{"formula": "OH-terminated SiO2(101) (α-cristobalite, single silanols, 4.9 OH nm⁻²)", "case": "etch step (*NH)(*O)2SiF + H2O(g) → (*NH)(*O)SiF(OH) + *OH (H2O breaking the Si-O back bond; NH in place of one of the site's O neighbours), 1.63 nm² cell", "xc": "HSE06-D3(BJ)//r2SCAN+rVV10 with a CCSD(T) cluster correction", "remark": "not checked against measurements", "E_ads of the reactant (negative if bound) [eV]": -0.64, "reaction energy from separated reactants to product [eV]": 0.08}
{"formula": "Si(100)-(2×1):H with one H on each dimer atom", "case": "etch step H2O2(g) → H2O (near the surface, with no covalent bond to it) + O (on its neighbour Si and the site's own Si), with the surface's Si-Si (the named bond) parted (the first reaction of H2O2 near the Si-Si back bond of (*Si)SiF3; once the site has reacted with 2 HF), 1.18 nm² cell", "xc": "HSE06-D3(BJ)//r2SCAN+rVV10", "remark": "not checked against measurements", "reactant adsorption energy before reaction (negative means binding) [eV]": -0.30, "reaction energy from the separated reactants to the product [eV]": -5.54}